Calculated properties

V_O with NH added, near the amorphous HfO$_2$/amorphous In$_2$O$_3$ interface, in the amorphous In$_2$O$_3$, 0.6 Å away from interface 1 | r²SCAN (remark: one site in one model; a lower state of another sort isn't counted; a lower structure may be missing; the passivant doesn't stay bonded at the defect; the defect moves or rebonds away from this site; includes a wider rearrangement of the stack; not checked against measurements) | binding energy E$_B$ w.r.t. an isolated NH radical (E$_F$ = (E$_C$ + E$_V$)/2 in a-In$_2$O$_3$, positive means bound): 3.03 eV
O vacancy with added NH near the interface of SiO2 on the polar faces of 4H-SiC, 0.7 Å from interface 2 on the amorphous SiO$_2$ side, C-face (000-1) 4H-SiC/SiO$_2$ interface | HISS (remark: one site in one model; the defect moves or rebonds away from this site; its rebonding leaves an atom further out short of a bond; not checked against measurements) | E$_{bind}$ (>0 = bound) relative to free NH•, charge -2 before and after: 4.87 eV